Calculated properties

r2SCAN run on InAl₇N₈ (space group No. 8), bismuth incorporated on the aluminum sublattice, an ordered alloy, on the 2a site with 4 N neighbours at a mean 1.91 Å finished: net atomic charge of Bi from Bader analysis, defect charge state +2 = 1.91 e, net atomic charge of Bi from Bader analysis, defect charge state +1 = 1.63 e, net atomic charge of Bi from Bader analysis, defect charge state 0 = 1.44 e, net atomic charge of Bi from Bader analysis, defect charge state -1 = 0.95 e
r2SCAN+rVV10 run on 2H-WS2 (space group P63/mmc), Bi on W's site (remark: this charge state isn't settled) finished: net atomic charge of Bi from Bader analysis, defect charge state -1 = 1.24 e
r2SCAN run on alpha-silicon nitride, Si-site Bi (Bi_Si), on the 6c site with 4 N neighbours at a mean 1.74 Å finished: net atomic charge of Bi from Bader analysis, defect charge state +1 = 2.17 e, net atomic charge of Bi from Bader analysis, defect charge state -1 = 1.66 e, net atomic charge of Bi from Bader analysis, defect charge state -3 = 0.71 e, net atomic charge of Bi from Bader analysis, defect charge state -4 = 0.48 e, net atomic charge of Bi from Bader analysis, defect charge state -5 = 0.15 e
r2SCAN run on β-molybdenum disilicide, Si-site Bi (Bi_Si) (remark: may be far off, from a poor partition) finished: net atomic charge of Bi from Bader analysis, defect charge state +1 = 0.01 e
r2SCAN run on MgO (magnesia), Mg-site Bi (Bi_Mg) (remark: this charge state isn't settled) finished: net atomic charge of Bi from Bader analysis, defect charge state -1 = 0.60 e
r2SCAN run on Si2ON2 (space group Cmc21), Bi on Si's site finished: net atomic charge of Bi from Bader analysis, defect charge state +1 = 2.23 e, net atomic charge of Bi from Bader analysis, defect charge state -1 = 1.77 e, net atomic charge of Bi from Bader analysis, defect charge state -4 = 0.72 e
r2SCAN+rVV10 run on rhombohedral germanium monotelluride, Te-site Bi (Bi_Te) finished: net atomic charge of Bi from Bader analysis, defect charge state -1 = -0.12 e